DFT results

We ran r2SCAN on intermetallic Hf2NbRu3 (P4/mmm) and found that its absorption of a small sphere in water (400 to 700 nm) is 9.1 μm²/μm³ and its absorption of a small sphere in water (700 to 1350 nm) is 5.0 μm²/μm³. When the strontium gallium germanide SrGaGe3 (P21/m) is calculated with r2SCAN, the absorption of a small sphere in water (400 to 700 nm) is 10 μm²/μm³ and the absorption of a small sphere in water (700 to 1350 nm) is 5.3 μm²/μm³. We ran r2SCAN on intermetallic CaYPd2Ga2 (P-3m1) and found that its absorption of a small sphere in water (400 to 700 nm) is 35 μm²/μm³ and its absorption of a small sphere in water (700 to 1350 nm) is 5.2 μm²/μm³. When V2CrFe (Fm-3m) is calculated with r2SCAN, the absorption of a small sphere in water (400 to 700 nm) is 11 μm²/μm³ and the absorption of a small sphere in water (700 to 1350 nm) is 4.5 μm²/μm³. When the barium rhodium antimonide BaRh5Sb3 (Cmcm) is calculated with r2SCAN, the absorption of a small sphere in water (400 to 700 nm) is 20 μm²/μm³ and the absorption of a small sphere in water (700 to 1350 nm) is 4.7 μm²/μm³. When the copper gallium selenide CuGa2Se4 (P-42m) is calculated with r2SCAN, the absorption of a small sphere in water (400 to 700 nm) is 3.7 μm²/μm³ and the absorption of a small sphere in water (700 to 1350 nm) is 14 μm²/μm³. We ran r2SCAN on MgAu14Zn (P4/mmm) and found that its absorption of a small sphere in water (400 to 700 nm) is 30 μm²/μm³ and its absorption of a small sphere in water (700 to 1350 nm) is 1.3 μm²/μm³. We ran r2SCAN on the lithium cerium germanide LiCeGe2 (Pnma) and found that its absorption of a small sphere in water (400 to 700 nm) is 11 μm²/μm³ and its absorption of a small sphere in water (700 to 1350 nm) is 4.8 μm²/μm³. We ran r²SCAN+rVV10 on La4GeAsI2 (P2/m) and found that its absorption of a small sphere in water (400 to 700 nm) is 13 μm²/μm³ and its absorption of a small sphere in water (700 to 1350 nm) is 17 μm²/μm³. We ran r2SCAN on intermetallic SrPt2ZnIn (I-4m2) and found that its absorption of a small sphere in water (400 to 700 nm) is 21 μm²/μm³ and its absorption of a small sphere in water (700 to 1350 nm) is 7.5 μm²/μm³. We ran r2SCAN on Mg6Cu2Zn (Immm) and found that its absorption of a small sphere in water (400 to 700 nm) is 8.2 μm²/μm³ and its absorption of a small sphere in water (700 to 1350 nm) is 1.7 μm²/μm³. We ran r2SCAN on intermetallic Zr4Al3 (P6/mmm) and found that its absorption of a small sphere in water (400 to 700 nm) is 16 μm²/μm³ and its absorption of a small sphere in water (700 to 1350 nm) is 4.1 μm²/μm³. When intermetallic Pd2Ag3Au4 (C2/m) is calculated with r2SCAN, the absorption of a small sphere in water (400 to 700 nm) is 24 μm²/μm³ and the absorption of a small sphere in water (700 to 1350 nm) is 4.7 μm²/μm³. When the strontium calcium copper silicide SrCaCuSi3 (Fmmm) is calculated with r2SCAN, the absorption of a small sphere in water (400 to 700 nm) is 10 μm²/μm³ and the absorption of a small sphere in water (700 to 1350 nm) is 5.7 μm²/μm³. When the palladium titanium sulfide PdTi4S8 (R-3m) is calculated with r2SCAN, the absorption of a small sphere in water (400 to 700 nm) is 17 μm²/μm³ and the absorption of a small sphere in water (700 to 1350 nm) is 6.6 μm²/μm³. We ran r²SCAN+rVV10 on Ba2AgGa (R3m) and found that its absorption of a small sphere in water (400 to 700 nm) is 46 μm²/μm³ and its absorption of a small sphere in water (700 to 1350 nm) is 6.7 μm²/μm³. When intermetallic Ca2Pd5Ga2Al (P4/mbm) is calculated with r2SCAN, the absorption of a small sphere in water (400 to 700 nm) is 31 μm²/μm³ and the absorption of a small sphere in water (700 to 1350 nm) is 4.5 μm²/μm³. When Ti2WZn (Fm-3m) is calculated with r2SCAN, the absorption of a small sphere in water (400 to 700 nm) is 12 μm²/μm³ and the absorption of a small sphere in water (700 to 1350 nm) is 3.0 μm²/μm³. When intermetallic RhGa3 (Cmcm) is calculated with r2SCAN, the absorption of a small sphere in water (400 to 700 nm) is 10 μm²/μm³ and the absorption of a small sphere in water (700 to 1350 nm) is 4.1 μm²/μm³. We ran r2SCAN on intermetallic LaNiIrGa2 (I-4m2) and found that its absorption of a small sphere in water (400 to 700 nm) is 20 μm²/μm³ and its absorption of a small sphere in water (700 to 1350 nm) is 6.1 μm²/μm³. When the lanthanum nickel tin arsenide La2Ni4SnAs3 (P-4m2) is calculated with r2SCAN, the absorption of a small sphere in water (400 to 700 nm) is 17 μm²/μm³ and the absorption of a small sphere in water (700 to 1350 nm) is 7.8 μm²/μm³. We ran r2SCAN on the lanthanum palladium gold germanide La2Pd4Au2Ge (I4/mmm) and found that its absorption of a small sphere in water (400 to 700 nm) is 21 μm²/μm³ and its absorption of a small sphere in water (700 to 1350 nm) is 5.4 μm²/μm³. When the tantalum manganese boride TaMnB4 (P6/mmm) is calculated with r2SCAN, the absorption of a small sphere in water (400 to 700 nm) is 16 μm²/μm³ and the absorption of a small sphere in water (700 to 1350 nm) is 6.5 μm²/μm³. We ran r2SCAN on Mg3Rh3In (R-3m) and found that its absorption of a small sphere in water (400 to 700 nm) is 20 μm²/μm³ and its absorption of a small sphere in water (700 to 1350 nm) is 5.1 μm²/μm³.